DFT results

We ran rev-vdW-DF2 on the reaction SiI₂OCH(CH₃)₂* → CH₃CH(CH₃)O* + SiI₂* on Si/Ti-terminated C54-TiSi₂(131) (axes a < b < c) (remark: this method missed its lab check; further bonds break past the saddle) and found that its activation barrier relative to the adsorbed reactant is 0.49 eV.
When interstitial In near the interface of amorphous HfO2 on amorphous InGaZn4O7 (2.7 Å into the amorphous HfO2 from interface 1, bonded to 5 O at charge +3, bonded to 2 Hf + 3 O at charge +1, Fermi level at the VBM of amorphous InGaZn4O7, against tetragonal In) is calculated with HISS (remark: one site in one model; a hybrid's energy for a metal is a doubtful reference; not checked against measurements), the E^f (q = +1) is -1.77 eV.